| Compound | Case | Functional | Remark | Result |
|---|---|---|---|---|
| decomposition of AlH2(CH3)* to AlH2* + CH3* on D0₂₃-structured (I4/mmm) ZrAl3(110) with Al termination | - | rev-vdW-DF2 | this method missed its lab check; the top lies below the separated reactants or products | activation barrier from the adsorbed reactant 0.52 eV; energy of the transition state relative to the gas-phase reactant -1.69 eV |
| decomposition of surface-bound HCOOH to surface-bound HCOO and H on Mo(110) with 2.9 coadsorbed (CH3)3CN per nm² | A = 1.75 nm² | rev-vdW-DF2 | this method missed its lab check on clean surfaces' barriers | activation barrier from the adsorbed reactant 0.40 eV; reverse activation barrier from the separately adsorbed products 1.85 eV |
| step CH3CH(CH3)OH* → CH3C(CH3)OH* + H* on p-cymene-precovered Ru(0001) (0.6 p-cymene/nm²) | 1.59 nm² cell, cymene: p-cymene | r²SCAN+rVV10//rev-vdW-DF2 | the same calculation in rev-vdW-DF2 missed its lab check on clean surfaces' barriers | activation barrier from the adsorbed reactant 0.83 eV |
| reaction Ir(hfac)(CO)2* → Ir(CO)2* + hfac* on Ir(111) precovered with 4.3 C2H5 per nm² | 1.61 nm² cell, hfac: hexafluoroacetylacetonate | optB88-vdW//rev-vdW-DF2 | the same calculation in rev-vdW-DF2 missed its lab check on clean surfaces' barriers; the barrier may be too high, as the path starts above the reactants' lowest state | activation barrier from the adsorbed reactant 2.10 eV |
| the reaction HCN* → CH* + N* on Si-terminated NbSi2(10-12) precovered with 2.0 N per nm² | 1.53 nm² cell | optB88-vdW//rev-vdW-DF2 | the same calculation in rev-vdW-DF2 missed its lab check on clean surfaces' barriers; the surface itself rearranges; the search may have missed a lower arrangement of the layer | activation barrier from the adsorbed reactant 1.00 eV; reverse activation barrier from the separately adsorbed products 1.76 eV; energy of the transition state less that on the clean surface, both relative to the gas 0.11 eV |
| the reaction AlF3* → AlF2* + F* on Rh(100) | - | r²SCAN+rVV10//rev-vdW-DF2 | the same calculation in rev-vdW-DF2 missed its lab check | activation barrier from the adsorbed reactant 0.87 eV; energy of the transition state relative to the gas-phase reactant -0.85 eV |
| H2O(ads) → OH(ads) + H(ads) on Al-terminated Ni2Al3(10-11) | - | rev-vdW-DF2 | this method missed its lab check | activation barrier from the adsorbed reactant 0.26 eV; energy of the transition state relative to the gas-phase reactant -0.48 eV |
| HCHO(ads) → CH2(ads) + O(ads) on Al-terminated NiAl(100) | - | r²SCAN+rVV10//rev-vdW-DF2 | the same calculation in rev-vdW-DF2 missed its lab check | activation barrier from the adsorbed reactant 0.80 eV; energy of the transition state relative to the gas-phase reactant -2.16 eV |
| reaction SiI3N(C(CH3)(NCH(CH3)2))(CH(CH3)2)* → iPr-amd* + SiI3* on Ni/Si-terminated NiSi(010) (axes b < a < c) | iPr-amd: N,N'-diisopropylacetamidinate | RPBE//rev-vdW-DF2 | the surface itself rearranges; a lower, chelated state may have been missed; a lower path, on which other bonds change too, may exist; may include a sideways shift of the top layer, which this method favours; only an estimate, as no saddle converged; further bonds break past the saddle; the reactant is unbound in this method, so this means little | activation barrier from the adsorbed reactant 1.56 eV |
| SiH2I2* → SiHI2* + H* step on PtSi(011) with Si termination, axes b < a < c, and 5.1 F per nm² preadsorbed | A = 1.58 nm² | rev-vdW-DF2 | this method missed its lab check on clean surfaces' barriers; it may split as it lands | activation barrier from the adsorbed reactant 0.45 eV |
| C2H6* → C2H5* + H* step on the (001) face of Al/Cu-terminated η2-CuAl, indexed with b < c < a | - | r²SCAN+rVV10//rev-vdW-DF2 | the same calculation in rev-vdW-DF2 missed its lab check | activation barrier from the adsorbed reactant 1.39 eV; energy of the transition state relative to the gas-phase reactant 1.15 eV |
| CH3CH2NHCH3* dissociation to CH3CHNHCH3* + H* on the CoSi2(110) surface exposing both Co and Si | - | rev-vdW-DF2 | this method missed its lab check | activation barrier from the adsorbed reactant 0.92 eV; energy of the transition state relative to the gas-phase reactant -0.32 eV |
| reaction HfH(NH2)(Cp)* → HfH(NH2)* + (Cp)* on Hf/N-terminated HfN(100) | - | r²SCAN+rVV10//rev-vdW-DF2 | the same calculation in rev-vdW-DF2 missed its lab check; a much lower path may exist; DFT didn't follow the whole path | activation barrier from the adsorbed reactant 1.57 eV |
| dissociation of adsorbed SiI3OCH3 to adsorbed CH3O and SiI3 on Si-terminated HfSi(210) (lattice constants b < c < a) | - | rev-vdW-DF2 | this method missed its lab check; an adsorbate has partly split; the path may rise further; it probably has a faster way to split; only an estimate, as no saddle converged | activation barrier from the adsorbed reactant 0.15 eV |
| reaction Mo(N(CH3)2)3(NH3)* → Mo(HN(CH3)2)(N(CH3)2)2(NH2)* on Mo/N-terminated β-Mo2N(001) | - | r²SCAN+rVV10//rev-vdW-DF2 | the same calculation in rev-vdW-DF2 missed its lab check; only an estimate, as no saddle converged; further bonds break past the saddle | activation barrier from the adsorbed reactant 1.08 eV |
| H transfer to the surface (SiH4* → SiH3* + H*) on the Si-terminated TaSi2(10-12) slab with a preadsorbed I layer of 6.5 atoms nm⁻² | A = 1.53 nm² | optB88-vdW//rev-vdW-DF2 | the same calculation in rev-vdW-DF2 missed its lab check on clean surfaces' barriers; the surface itself rearranges; an adsorbed state may be short-lived; the barrier may be far too high, as the path may not begin at the reactant's lowest pose; the layer rearranges into a higher form than its reference, and a lower one may exist; the search may have missed a lower arrangement of the layer; getting through the layer probably has a higher barrier | activation barrier from the adsorbed reactant 1.27 eV |